Calculations on As2 Co1 Sr1 V1 (#119) with r2SCAN yield an avg. Bader charge (Sr) of 1.46 e, an avg. Bader charge (V) of 1.10 e, an avg. Bader charge (Co) of 0.09 e and an avg. Bader charge (As) of -1.32 e. With r2SCAN+rVV10, we obtain for C11H12Cl2N2OS (#2) an avg. Bader charge (C) of 0.26 e, an avg. Bader charge (H) of 0.12 e, an avg. Bader charge (O) of -1.24 e, an avg. Bader charge (N) of -1.33 e, an avg. Bader charge (S) of 0.01 e and an avg. Bader charge (Cl) of -0.22 e. With r2SCAN+rVV10, we obtain for C4H8N2O3 (#4) an avg. Bader charge (C) of 0.90 e, an avg. Bader charge (H) of 0.35 e, an avg. Bader charge (O) of -1.28 e and an avg. Bader charge (N) of -1.27 e. With r2SCAN, we obtain for Er2 Pt1 (#62) an avg. Bader charge (Er) of 1.39 e and an avg. Bader charge (Pt) of -2.78 e.